First-principles data

r²SCAN+rVV10 run on CsScP2Se4S3 (space group C2) finished: E(VB) − E(VB−1) = 0.07 eV
DFT (r2SCAN) run on Na8P4Sn (space group Fd-3m) finished: E(VB) − E(VB−1) = 0.00 eV
DFT (r2SCAN) run on CSY2 (space group P6_3/mmc) finished: E(VB) − E(VB−1) = 0.00 eV
DFT (r2SCAN) run on N4Na2O8Pd (space group Pna2_1) finished: E(VB) − E(VB−1) = 0.00 eV
DFT (r2SCAN) run on Cu2ZnZrS4 (space group I-42m) finished: E(VB) − E(VB−1) = 0.00 eV
DFT (r2SCAN) run on KLiO3Pb (space group P2_1/m) finished: E(VB) − E(VB−1) = 0.04 eV
DFT (r2SCAN) run on Cs2H5MgRb (space group Immm) finished: E(VB) − E(VB−1) = 0.32 eV
DFT (r2SCAN) run on zirconium tetrafluoride (space group P-1) finished: E(VB) − E(VB−1) = 0.15 eV
DFT (r2SCAN) run on Ga2SeSi (space group I-42d) finished: E(VB) − E(VB−1) = 0.00 eV
DFT (r2SCAN) run on BeFeSi (space group I4mm) finished: E(VB) − E(VB−1) = 1.27 eV
r²SCAN+rVV10 run on C7H4Ag2O6S (space group P-1) finished: E(VB) − E(VB−1) = 0.12 eV
r²SCAN+rVV10 run on C6H15N3O7 (space group C2/c) finished: E(VB) − E(VB−1) = 0.00 eV
r²SCAN+rVV10 run on BaCl8HfLi2 (space group C2/m) finished: E(VB) − E(VB−1) = 0.06 eV
DFT (r2SCAN) run on F3FrTl (space group Fm-3m) finished: E(VB) − E(VB−1) = 1.81 eV
r²SCAN+rVV10 run on lanthanum sesquisulfide (space group R-3c) finished: E(VB) − E(VB−1) = 0.00 eV
r²SCAN+rVV10 run on tetragonal AgTe2Tm finished: E(VB) − E(VB−1) = 0.17 eV
DFT (r2SCAN) run on F6IrSc (space group R-3) finished: E(VB) − E(VB−1) = 0.00 eV
r²SCAN+rVV10 run on zinc telluride (space group R-3m) finished: E(VB) − E(VB−1) = 0.00 eV
DFT (r2SCAN) run on ordered Mg0.2Zn0.8Se (space group P3m1) finished: E(VB) − E(VB−1) = 0.00 eV
DFT (r2SCAN) run on Pb3TiO6 (space group Cmc21) finished: E(VB) − E(VB−1) = 0.29 eV
DFT (r2SCAN) run on As2O8SrZr (space group P-3m1) finished: E(VB) − E(VB−1) = 0.05 eV
DFT (r2SCAN) run on AuCaP (space group Pnma) finished: E(VB) − E(VB−1) = 0.00 eV
r²SCAN+rVV10 run on C10H14N2O8P2Zn2 (space group P2_1/c) finished: E(VB) − E(VB−1) = 0.00 eV
DFT (r2SCAN) run on As2BeNaZn (space group C2/m) finished: E(VB) − E(VB−1) = 0.80 eV
r²SCAN+rVV10 run on Ag2Br6Te (space group R-3) finished: E(VB) − E(VB−1) = 0.00 eV
r²SCAN+rVV10 run on KPaS3 (space group R-3) finished: E(VB) − E(VB−1) = 0.35 eV
r²SCAN+rVV10 run on C5H4BaN2O5 (space group P-1) finished: E(VB) − E(VB−1) = 0.00 eV
r²SCAN+rVV10 run on C24H30Cl4N4O2 (space group P-1) finished: E(VB) − E(VB−1) = 0.30 eV
DFT (r2SCAN) run on barium aluminum niobate (space group Fm-3m) finished: E(VB) − E(VB−1) = 0.00 eV
DFT (r2SCAN) run on HfS8Sc3Tl3 (space group R-3m) finished: E(VB) − E(VB−1) = 0.62 eV
DFT (r2SCAN) run on LaAl(BO3)2 (space group R-3) finished: E(VB) − E(VB−1) = 0.06 eV
DFT (r2SCAN) run on LaNa2S4Y (space group P2/m) finished: E(VB) − E(VB−1) = 0.00 eV